Simulation summary

Q: What does r2SCAN give for VNiCuZn (P4mm)?
A: The mean Bader charge on vanadium atoms is 0.81 e, the mean Bader charge on nickel atoms is -0.55 e, the mean Bader charge on copper atoms is -0.42 e and the mean Bader charge on zinc atoms is 0.16 e.

Q: What does r2SCAN give for Sc5NiAu4 (P4/mmm)?
A: The mean Bader charge on scandium atoms is 1.62 e, the mean Bader charge on nickel atoms is -1.52 e and the mean Bader charge on gold atoms is -1.65 e.